Q: What does CAM-B3LYP give for AgZnCdTlS4 in Ama2?
A: The calculated E_g is 3.97 eV.